{"formula": "Pd5Au2Cu", "sg": "Pbam", "xc": "PBEsol", "N(E) within ~0.4 eV of EF [states/eV per atom]": 1.105}
{"formula": "YCuZn", "sg": "P-62m", "case": "(10-10) surface, 12.2 Å film", "xc": "HSE06", "computed band-gap energy [eV]": 0.00}
{"formula": "wurtzite boron monophosphide", "case": "neutral vacancy on the B sublattice, 36-atom cell", "xc": "HSE06", "remark": "doubtful", "net spin magnetisation per cell [μ_B]": 0.250, "largest atomic spin magnetic moment [μ_B]": 0.065}
{"formula": "Ca3Co4Ga2(010) surface", "sg": "C2/m", "case": "8.2 Å film", "xc": "r²SCAN", "remark": "doubtful", "work function [eV]": 3.39}